First-principles data

compound & symmetry & functional & formation energy from the elements [eV per atom] \\
\hline
Co4Ge5 & P-4c2 & r²SCAN & 0.0 \\
Y11Sb5O28 & Pm & r²SCAN & -3.1 \\